Calculated properties

At the r²SCAN level, Ba2Pd4Zn3Sn (P-4m2) shows a width of hyperbolic range of 0.00 eV and a mean interband ε2 from 800 to 2500 nm of 36.
According to r²SCAN, SnGa₂Rh (Cmcm, #63) has a colour CIELAB (L*) of 82, a colour CIELAB (a*) of -2, a colour CIELAB (b*) of 3 and a colour CIELAB (C*) of 4.
According to r²SCAN, LaRh2B2 (I4/mmm) has an elastic constant (C11) of 290 GPa, an elastic constant (C12) of 131 GPa, an elastic constant (C13) of 63.7 GPa, an elastic constant (C33) of 170 GPa, an elastic constant (C44) of 54.4 GPa and an elastic constant (C66) of 155 GPa.
According to r²SCAN, Al₃GaCa₃ (C2/m, #12) has an elastic constant (C44) of 41.2 GPa, an elastic constant (C55) of 30.2 GPa, an elastic constant (C66) of 28.2 GPa, an elastic constant (C15) of 0.1 GPa, an elastic constant (C25) of 2.8 GPa and an elastic constant (C35) of 0.3 GPa.
According to r²SCAN, SnPd₂Ba₂ (C2/c, #15) has a nearest neighbours (Pd–Sn) of 2.78 Å and a nearest neighbours (Ba–Pd) of 3.27 Å.
At the r²SCAN level, Ca5PtAg4 (P4/mmm) shows a volume of 24.0 Å³/atom.
According to r2SCAN+rVV10, PdK₂P₂S₆ (Pnma, #62) has a volume of 24.8 Å³/atom.
At the r²SCAN level, PdRb₂Te₃O₁₂ (R3̄m, #166) shows an energy above hull of 0.0 meV/atom, a cohesive energy of 3.78 eV/atom, a density of 5.48 g/cm³ and a formation energy with spin-orbit coupling of -1.184 eV/atom.
In the lab, NaH (Fm-3m) shows a refractive index of 1.47 (at 589 nm, 298 K). According to r2SCAN shifted to the HSE06 gap, rock-salt sodium hydride has a refractive index at long wavelengths of 1.65, an electronic permittivity of 2.72, a refractive index at 589 nm of 1.70, a Abbe number of 20, an onset of direct absorption at 1 per μm of 5.81 eV and a calculated onset above band gap of 0.96 eV.
According to r²SCAN, LiNH₂SO₃ (Pca2₁, #29) has a nearest neighbours (N–H) of 1.02 Å, a nearest neighbours (S–O) of 1.45 Å and a nearest neighbours (Li–O) of 1.88 Å.
According to r²SCAN, Al₂ZnAu₂Y (P3̄m1, #164) (remark: metallic, and in good metals electrons carry most of the heat) has a bulk over shear modulus of 3.48, a longitudinal sound speed of 3.99 km/s, a transverse sound speed of 1.82 km/s, a mean sound speed of 2.05 km/s, a Debye temperature of 230 K and a minimum lattice thermal conductivity of 0.60 W/(m K).
According to r2SCAN shifted to the HSE06 gap, NpAg₂Na₂Se₄ (C2/m, #12) has a refractive index at 589 nm (perpendicular to the ab plane) of 2.72, a refractive index at 589 nm (at 3° from b) of 2.99 and a refractive index at 589 nm (at 3° from a) of 3.19.
According to r²SCAN, RbEuS₂O₈ (C2/c, #15) has an energy above hull of 0.0 meV/atom, a cohesive energy of 4.76 eV/atom and a density of 4.20 g/cm³.
At the r²SCAN level, BiBaBS₄ (P2₁/m, #11) shows a field gradient Vzz (Ba) of 6.12 ×10²¹ V/m², a field gradient's asymmetry (Ba) of 0.15, a quadrupole coupling size (Ba) of 34.9 MHz, a highest NQR line (Ba) of 17.5 MHz, a field gradient Vzz (Bi) of 25.2 ×10²¹ V/m² and a field gradient's asymmetry (Bi) of 0.34.
At the r²SCAN level, TcCdO₄Br (C2/m, #12) shows an electron effective mass of 4.60 m_e.
According to r2SCAN+rVV10, BaLaNiS3 (Cmcm) has a volume of 24.5 Å³/atom.